{"formula": "isolated Nb adatom on Ir(111) at an A step (square microfacet)", "xc": "transition-state theory on PBEsol with r2SCAN+rVV10's prefactor", "remark": "the same calculation in r2SCAN+rVV10 missed its lab check on barriers", "single-path rate of adatom descent at the step via the hopping mechanism at 25 °C [s⁻¹]": 2.7e-07, "single-path rate of adatom descent at the step via the hopping mechanism at 100 °C [s⁻¹]": 0.0018, "single-path rate of adatom descent at the step via the hopping mechanism at 250 °C [s⁻¹]": 41, "single-path rate of adatom descent at the step via the hopping mechanism at 400 °C [s⁻¹]": 11000}